r2SCAN+rVV10, under hydrostatic pressure gives Au2NaKSe2 (space group P2_1/m) a bulk modulus K under hydrostatic loading of 19 GPa.

r2SCAN, under hydrostatic pressure gives RhCs3F6 (space group Fm-3m) a bulk modulus K under hydrostatic loading of 36 GPa.

r2SCAN+rVV10, under hydrostatic pressure gives Cs2PtI6 (space group Fm-3m) a bulk modulus K under hydrostatic loading of 15 GPa.

r2SCAN+rVV10, under hydrostatic pressure gives PtScP (space group F-43m) a bulk modulus K under hydrostatic loading of 143 GPa.

r2SCAN+rVV10, under hydrostatic pressure predicts that MgBe2As2 (space group P-3m1) has a bulk modulus K under hydrostatic loading of 83 GPa.